When a free-standing 2D crystal of ordered Sn0.5Ge0.5O2 is calculated with PBEsol, the unit-cell edge length a is 3.039 Å, the lattice parameter b is 5.269 Å, the mean nearest-neighbour distance is 1.963 Å, the geometric thickness (center to center of the outermost atoms) is 1.996 Å and the average distance from O to its 3 nearest neighbors is 2.017 Å. When the point defect Sn_Sb in rhombohedral ScGeSbTe4 in R3m, no. 160 (1 out of 4) is calculated with r2SCAN+rVV10, the unit-cell edge length a is 4.152 Å, the lattice parameter c is 42.31 Å, the average distance from the impurity site to the 6 nearest atoms is 3.125 Å and the volume change per atom is -0.166 %. When RhTe2 in C2/m is calculated with PBE+D3(BJ), the unit-cell edge length a is 6.779 Å, the lattice parameter b is 3.911 Å, the lattice parameter c is 5.261 Å, the mass density is 8.525 g/cm3, the mean nearest-neighbour distance is 2.646 Å and the average distance from Rh to its 6 nearest neighbors is 2.646 Å. Experiment gives RhTe2 (pyrite, Pa-3) a density of 8.89 g/cm³ (polycrystal, X-ray density from lattice parameter). When the point defect Ta_Ti in cubic SrTiO3 (1 out of 8) is calculated with r2SCAN, the unit-cell edge length a is 3.925 Å, the average distance from the impurity site to the 6 nearest atoms is 1.966 Å and the volume change per atom is 1.389 %.